Calculated properties

Within HISS, a Si dangling bond (backed by three Si, a model of the Pb1 centre) near the interface of nitrided SiO₂ on Si(001) (0.6 Å on the silicon side of interface no. 2) (remark: one site in one model; shallow levels aren't counted) is found to have a charge state of lowest formation energy with EF at the silicon valence band edge of 0.00 e and a stable charge state at the Si CBM of -1 e. near-interface V_O in a HfO₂/SiO₂/Si(001) heterostructure (2.1 Å into the amorphous SiO2 from interface 2, the first interface of SiO2 with HfO2, at a site bonded to 2 Si) was studied in HISS (remark: one site in one model; shallow levels aren't counted; includes a wider rearrangement of the stack), where its charge state of lowest formation energy with EF at the silicon valence band edge equals 2 e and its stable charge state at the Si CBM equals 0.00 e.